Formula; Symmetry; System; Method; Remark; ΔE_sub [eV]
CuBS2; I-42d; Pd substituting for Cu, 1 in 8; DFT-PBEsol; -; 1.02
CsCl-type CoSi; Pm-3m; Fe_Si, 1 in every 16 substituted; DFT-PBEsol; -; 0.36
MgMn2Pd5; C2/m; Zn substituting for Pd (next to 2 Mg, 4 Mn and 6 Pd), 1 in 20; r2SCAN+rVV10; doubtful: it includes the strain energy of another functional's geometry; 0.25
ScTiNi; P-62m; Hf_Ti, 1 in every 9 substituted; AM05; doubtful: it includes the strain energy of another functional's geometry; 0.05
Bi2SbSe3; P-3m1; Sn_Bi (site 2 of 2), 1 in every 12 substituted; DFT (LDA); doubtful: it includes the strain energy of another functional's geometry; -0.12
B2 PdAl; Pm-3m; Cd substituting for Pd, 1 in 16; AM05; doubtful: it includes the strain energy of another functional's geometry; 2.31
Sr2ZnTeO6; C2/m; Ag_Zn, 1 in every 4 substituted; AM05; doubtful: it includes the strain energy of another functional's geometry; 3.61
CaMo2O4; Imma; vanadium incorporated on the Mo sublattice, 1 in every 8 substituted; r2SCAN+rVV10; -; -2.05
A15 Mo3Al; Pm-3n; Pb substituting for Mo, 1 in 24; r2SCAN+SOC; doubtful: it includes the strain energy of another functional's geometry; 3.85
chalcopyrite CdSnAs2; -; In_Sn, 1 in every 8 substituted; MS-B86bl; doubtful; 0.32
Sc2Ir3Rh3B4; P2/m; Au_Rh (site 1 of 3), 1 in every 6 substituted; MACE-MPA-0 (machine-learned potential); -; 1.66
W3Pd13; Amm2; Hf substituting for W (next to 11 Pd and 1 W), 1 in 6; MACE-MPA-0 (machine-learned potential); -; -2.85
Ti2Ta2Ge3Si5; C2; In_Si (next to 4 Ge, 5 Si, 3 Ta and 2 Ti), 1 in every 10 substituted; SevenNet-l3i5 (machine-learned potential); -; 1.36
Mg2RuH4; Cmcm; Rh_Ru, 1 in every 8 substituted; r2SCAN+rVV10; -; 0.49
YCuOSe; P4/nmm; Zn_Cu, 1 in every 8 substituted; vdW-DF3-opt1; doubtful: it includes the strain energy of another functional's geometry; 1.11
vysotskite (PdS); P42/m; N substituting for S, 1 in 16; DFT-PBEsol; -; 3.20
ScZr5Zn4; P4/mmm; Ga_Zn (site 1 of 2), 1 in every 16 substituted; DFT-r2SCAN; -; -0.56
MnP-type PtSi; -; Sn_Pt, 1 in every 16 substituted; rMS-RPBEl; doubtful: it includes the strain energy of another functional's geometry; 4.30
MgZnAl4O8; R3m; N_O (next to 2 Al, 1 Mg and 1 Zn), 1 in every 16 substituted; DFT-r2SCAN; -; 5.56
ScIn4N5; Cm; Si substituting for In (site 4 of 4), 1 in 12; SCAN+rVV10; doubtful: it includes the strain energy of another functional's geometry; -2.15
delafossite AgAlO2; R-3m; H_O, 1 in every 14 substituted; DFT-HSE06; -; 4.82
Ba2AgZn7; P-4m2; Cd substituting for Zn (site 3 of 5), 1 in 28; DFT-PBEsol; -; -0.06
VWCr2; P4/mmm; Nb_W, 1 in every 8 substituted; DFT-HSE06; -; 0.42
Ag3Cu2; R-3m; Fe_Cu (next to 3 Ag and 9 Cu), 1 in every 16 substituted; DFT-r2SCAN; -; 0.66
Ti2ZnN; P63/mmc; Au_Ti, 1 in every 16 substituted; r2SCAN+SOC; -; 2.52
D019 MoCo3; -; Bi_Co, 1 in every 18 substituted; DFT-r2SCAN; doubtful; 2.96
anatase TiO2; I41/amd; P_Ti, 1 in every 10 substituted; DFT-HSE06; doubtful: it includes the strain energy of another functional's geometry; 5.46
Sc5BiTe4; C2/m; P substituting for Te (site 1 of 2), 1 in 12; DFT-HSE06; -; -2.02
SbS; P-3m1; Si_Sb (site 2 of 3), 1 in every 24 substituted; MACE-MPA-0+D3(BJ) (machine-learned potential); -; 0.14
Ta3W4Cr; P4/mmm; Mo_W (14-fold site), 1 in every 16 substituted; SevenNet-0 (machine-learned potential); -; -0.01
YPtSi; Pnma; Zr_Y, 1 in every 8 substituted; r2SCAN+SOC; doubtful: it includes the strain energy of another functional's geometry; 0.49
LaCuIn; P31m; Ga substituting for In, 1 in 9; PET-OMAD-S (machine-learned potential); -; -0.02